DFT results

r²SCAN+D3(BJ) run on LaFI₂ in P6₃/mmc, no. 194, sheet, 2 layers finished: theoretical band gap = 3.08 eV
WC run on L12 Pt₃Sn in Pm-3m, no. 221, substitutional lithium impurity at the tin site, 1 in 8 finished: density of states within about 0.4 eV of the Fermi level = 0.453 states/eV per atom
PBEsol+DMFT run on (100) CaPdMnGe₂ surface in I-4m2, no. 119, 4.1 Å film finished: largest lasting moment of a d shell in the paramagnet = 3.808 μB, largest instantaneous moment of a d shell = 3.891 μB
MACE-MPA-0 (machine-learned potential) run on magnesium heptaboride (MgB₇) in C2/m, no. 12, substitutional antimony impurity at the magnesium site (12-fold site), 1 in 8 finished: substitution energy = 4.98 eV
DFT-PBEsol run on InAl₄AsSbP₃ in Cm, no. 8 finished: formation energy = -0.36 eV/atom
DFT-PBEsol run on In8Sn3 in C2/m, (100) surface, 15.3 Å film finished: surface energy = 0.47 J/m2
DFT-PBEsol run on Li₂TlBiCl₆ in R-3, no. 148, substitutional sodium impurity at the lithium site, 1 in 6 finished: lattice constant a = 6.644 Å, lattice constant c = 22.61 Å, mean distance from the doped site to its 6 nearest neighbours = 2.751 Å, change in volume per atom = 1.881 %
HSE03 run on LaYIn₆ in P-6m2, no. 187, neutral yttrium on the indium site (site 2 of 2), 24-atom cell finished: density of states within about 0.4 eV of the Fermi level = 0.385 states/eV per atom
SevenNet-l3i5+D3(BJ) (machine-learned potential) run on AgHg₃SbO₆ in R-3c, no. 167 finished: bulk modulus = 54 GPa
DFT-HSE06 run on AlGa4Sb3Se3 in Pmm2 (remark: doubtful: it includes the strain energy of another functional's geometry) finished: energy of mixing from Al5Sb3Se3 and Ga5Sb3Se3 in the Pmm2 structure = 23.80 meV/atom
DFT-r2SCAN run on Ba₂AuIn₄Ge₃ in P-4m2, no. 115 finished: lattice constant a = 4.971 Å, lattice constant c = 10.90 Å
DFT (LDA) run on anti-B-sesquioxide-type trimagnesium dinitride, neutral magnesium vacancy (site 4 of 5), 45-atom cell (remark: doubtful: the moment doesn't fit the electron count, so bands are partly filled on this k-mesh) finished: net spin moment of the cell = 1.875 μB, largest spin moment on one atom = 0.239 μB
rMS-RPBEl run on MnN in I4/mmm, P substituting for N, 1 in 16 (remark: doubtful) finished: net spin moment of the cell = 0.321 μB
vdW-DF-C09 run on magnesium monosulfide (MgS) in Pmmn, no. 59, neutral sulfur self-interstitial, 72-atom cell, S-rich (remark: doubtful: it includes the strain energy of another functional's geometry) finished: formation energy = -0.07 eV
DFT-r2SCAN run on TiIrP in Pnma, no. 62, neutral phosphorus on the titanium site, 24-atom cell finished: density of states within about 0.4 eV of the Fermi level = 0.374 states/eV per atom
SevenNet-0+D3(BJ) (machine-learned potential) run on Sr₂CdTeO₆ in C2/m, no. 12 finished: formation energy = -2.09 eV/atom
PET-MAD-S 1.6+D3(BJ) (machine-learned potential) run on LiYBr₄ in P2/m, no. 10 finished: volume = 28.9 Å³/atom
DFT-PBEsol run on Pd3B in Pnma finished: density of states within about 0.4 eV of the Fermi level = 0.388 states/eV per atom
DFT-PBEsol run on (11-20) Ir₂CoAl surface in P3m1, no. 156, 6.8 Å film finished: net magnetic moment = 0.35 μB/atom
HISS run on Ti₃Sn in Pm-3m, no. 221, substitutional tantalum impurity at the tin site, 1 in 8 finished: density of states within about 0.4 eV of the Fermi level = 0.777 states/eV per atom
r²SCAN+D3(BJ)+SOC run on HfSnS₂Te₂ in P3m1, no. 156, substitutional arsenic impurity at the tellurium site (site 4 of 4), 1 in 12 finished: density of states within about 0.4 eV of the Fermi level = 0.260 states/eV per atom
DFT-HSE06 run on Ti2Pd2InSb in Fdd2, neutral Ti-on-Pd antisite, 24-atom cell, from the pure elements (remark: doubtful: it includes the strain energy of another functional's geometry) finished: formation energy = 2.95 eV
DFT-r2SCAN run on (110) HfAgZn surface in I4mm, no. 107, 10.8 Å film finished: density of states within about 0.2 eV of the Fermi level = 0.594 states/eV per atom
DFT-r2SCAN run on Y₆Ga₂SeS₁₁ in Cm, no. 8 finished: volume = 23.2 Å³/atom